{"formula": "fcc Pt (111)/TiO2 (101) [I41/amd], fit 2", "xc": "r2SCAN+rVV10", "minimum atom–atom distance between film and substrate [Å]": 2.08, "interface dipole [eV]": 0.402}
{"formula": "Mg3Cu on an a-ZrO2 substrate", "xc": "r²SCAN", "remark": "a learned potential made the glass; this method failed a lab check: effective work function on HfO₂", "effective gate work function φ_m,eff [eV]": 3.52}
{"formula": "L12 NbIr3 (111)/monoclinic TaSb2 (10-1)", "xc": "r2SCAN+rVV10", "work of separation [J/m²]": 2.42, "minimum atom–atom distance between film and substrate [Å]": 2.57, "contact potential difference Φ(NbIr3) − Φ(TaSb2) [eV]": 0.455}
{"formula": "orthorhombic Pd7Se4 (010)/fcc Cu (111), fit 2", "xc": "r2SCAN+rVV10", "work of separation [J/m²]": 2.25, "minimum atom–atom distance between film and substrate [Å]": 2.36, "contact potential difference Φ(Pd7Se4) − Φ(Cu) [eV]": 0.209}